Calculated properties

MnSb2S4 (space group C2/m) by r2SCAN+rVV10 -> minimum antimony–sulfur bond distance d_min 2.48 Å, minimum manganese–sulfur bond distance d_min 2.54 Å
Sc4BiP3 (space group P63/mmc) by r²SCAN -> minimum scandium–phosphorus bond distance d_min 2.60 Å, minimum scandium–bismuth bond distance d_min 3.05 Å
Ba3 Ga1 Ge2 In1 (space group No. 44) by r²SCAN -> minimum gallium–germanium bond distance d_min 2.61 Å, minimum indium–gallium bond distance d_min 2.64 Å, minimum indium–germanium bond distance d_min 2.72 Å, minimum barium–gallium bond distance d_min 3.46 Å, minimum barium–germanium bond distance d_min 3.51 Å
Au2Zn4Sn (space group P42/mnm) by r²SCAN -> minimum gold–zinc bond distance d_min 2.61 Å, minimum gold–tin bond distance d_min 3.02 Å
Ba1 Y1 Zn2 (space group No. 123) by r²SCAN -> d_NN(Zn–Zn) 2.93 Å, minimum yttrium–zinc bond distance d_min 3.04 Å, minimum barium–zinc bond distance d_min 3.58 Å
Ba2 Cu1 Mg1 Zn2 (space group No. 72) by r²SCAN -> minimum copper–zinc bond distance d_min 2.55 Å, minimum magnesium–zinc bond distance d_min 2.81 Å, minimum barium–copper bond distance d_min 3.32 Å
Ca2 Ge1 Sr1 (space group No. 63) by r²SCAN -> minimum calcium–germanium bond distance d_min 3.10 Å, minimum strontium–germanium bond distance d_min 3.40 Å
Cs4 Np1 S4 (space group No. 121) by r2SCAN+rVV10 -> minimum neptunium–sulfur bond distance d_min 2.55 Å, minimum cesium–sulfur bond distance d_min 3.49 Å
Gd2 O9 W2 (space group No. 63) by r²SCAN -> minimum tungsten–oxygen bond distance d_min 1.78 Å, minimum gadolinium–oxygen bond distance d_min 2.09 Å
Cu1 Mg2 O6 W1 (space group No. 1) by r2SCAN+U -> minimum tungsten–oxygen bond distance d_min 1.81 Å, minimum copper–oxygen bond distance d_min 1.89 Å, minimum magnesium–oxygen bond distance d_min 2.01 Å
Ge1 Hf2 Rh1 (space group No. 11) by r²SCAN -> minimum rhodium–germanium bond distance d_min 2.63 Å, minimum hafnium–rhodium bond distance d_min 2.71 Å
N4 Nb1 Y3 (space group No. 65) by r²SCAN -> minimum niobium–nitrogen bond distance d_min 2.24 Å, minimum yttrium–nitrogen bond distance d_min 2.37 Å
B12 Fr3 H12 I1 (space group No. 166) by r²SCAN -> minimum boron–hydrogen bond distance d_min 1.20 Å, minimum francium–hydrogen bond distance d_min 3.26 Å, minimum francium–iodine bond distance d_min 3.75 Å
Bi2 Pt3 S2 (space group No. 199) by r²SCAN -> minimum platinum–sulfur bond distance d_min 2.33 Å, minimum platinum–bismuth bond distance d_min 2.78 Å
CrMnNi2 (space group I-4m2) by r²SCAN -> minimum chromium–nickel bond distance d_min 2.56 Å, minimum manganese–nickel bond distance d_min 2.56 Å
Cs1 Ge2 Na1 (space group No. 14) by r²SCAN -> d_NN(Ge–Ge) 2.51 Å, minimum sodium–germanium bond distance d_min 2.94 Å, minimum cesium–sodium bond distance d_min 3.64 Å